DFT results

A Zn atom (neighbours O at 1.79, 1.84 and 2.07 Å; nearest metal In at 2.94 Å; 2.11 Å from the defect) at an O vacancy (charge +2; the missing O was bonded to 1 In, 1 Ga and 1 Zn; nearest metals Zn at 2.1 Å, In at 2.5 Å, Ga at 3.0 Å, Ga at 3.1 Å and Ga at 3.5 Å) in amorphous InGaZnO4 (cooled at 270 K/ps) was studied in r2SCAN ΔSCF (remark: not checked against measurements; a learned potential made the glass; without the cell's charged background, about 0.2 eV higher per unit of positive charge), where its core-level Zn 2p binding-energy shift (relative to its element's mean in the defect-free film) equals 0.91 eV.